DFT results

crystal & case & theory & remark & energy change of the overall reaction per etched atom [eV] \\
\hline
non-crystalline AlF3 & reaction Al* + 3 F* + 2 H(Me2amd)(g) → Al vacancy + AlF(Me2amd)2(g) + 2 HF(g) (Me2amd = N,N'-dimethylacetamidinate) at a top Al atom (originally bonded to 5 F), in-plane supercell area: 1.39 nm2 & ωB97M-V//r2SCAN+rVV10 & r2SCAN+rVV10 missed its lab check on which materials etch; one site of one small amorphous model & 4.42 \\
amorphous HfO2 with 6.7 F per nm² & reaction Hf* + 4 F* + 2 HBr(g) → Hf vacancy + HfF2Br2(g) + 2 HF(g) at a top Hf atom (originally bonded to 5 F and 1 O), 1.19 nm² cell & rev-vdW-DF2//r2SCAN+rVV10 & r2SCAN+rVV10 missed its lab check on which materials etch; one patch of a glass that a learned potential made; the surface is metastable, as it has a lower form & 3.84 \\
fluorinated (0001)-oriented alpha-phase Al2O3, fluorine areal density 15.3×10¹⁴ cm⁻² & reaction Al* + 3 F* + CF3COOH(g) → Al vacancy + AlF2(CF3COO)(g) + HF(g) at a top Al atom (originally bonded to 3 O and 3 F), in-plane supercell area: 1.37 nm2 & ωB97M-V//r2SCAN+rVV10 & r2SCAN+rVV10 missed its lab check on which materials etch & 4.46 \\
HfF4(100) with one added HfF4 unit & reaction Hf* + 4 F* + 2 HCl(g) → HfF2Cl2(g) + 2 HF(g) at the added Hf atom (originally bonded to 6 F), 1.52 nm² cell & RPBE//r2SCAN+rVV10 & r2SCAN+rVV10 missed its lab check on which materials etch & 0.31 \\